Tl2PdSe2 (Pbam); HSE06; theoretical minimum direct energy gap: 0.85 eV; theoretical Eg^SOC: 0.11 eV; theoretical minimum direct band gap with spin-orbit coupling: 0.77 eV
YAg3Zn (P21/m); r2SCAN; ρλ product along the least favorable axis: 27.9 ×10⁻¹⁶ Ω m²
KUVCl6 (P-31c); r²SCAN+U+rVV10 shifted to the HSE06 gap; n⊥c (λ = 589 nm): 1.76; refractive index n in the crystallographic c direction at λ = 589 nm: 1.70
La2Pt4CuSb3 (P-4m2); r2SCAN; DOS(EF) (with SOC): 0.39 per eV per atom